Within DD-PBE0, Mg3Hf2TiIr3Al3 in Imm2 is found to have a theoretical lowest direct bandgap of 1.553 eV. BaTiNb2O8 in P-3m1 was studied in HSE, where its theoretical lowest direct bandgap equals 4.600 eV. Rb2HgSnTe4 in I-42m was studied in HSE06@PBE, where its theoretical lowest direct bandgap equals 1.523 eV. Within HSE, titanite-type CaGe2O5 in C2/c (+2% biaxial strain in the (001) plane, other dimensions held) is found to have a theoretical lowest direct bandgap of 4.311 eV. Within PBEsol+D3, HgZn2SSe2 in P3m1 (remark: doubtful: the gap is so narrow that the bands may be crossed or inverted) is found to have a theoretical lowest direct bandgap of 0.115 eV. MgHgS2 in P3m1 was studied in TASK, where its theoretical lowest direct bandgap equals 1.695 eV. Within GGA-PBEsol, antifluorite Mg2Si (+1% isotropic strain within the (110) plane) (remark: doubtful: the gap is so narrow that the bands may be crossed or inverted) is found to have a theoretical lowest direct bandgap of 1.726 eV. When unstrained Mg2Si (antifluorite, Fm-3m) is measured, the smallest direct gap is 2.27 eV (E0 transition at k = 0, tentative assignment, electroreflectance). orthorhombic LaGaO3 in Pnma (+1.5% biaxial strain in the (001) plane) was studied in HISS, where its theoretical lowest direct bandgap equals 6.391 eV. As measured, unstrained LaGaO3 (orthorhombic perovskite, Pnma) has a band gap of 4.4 eV.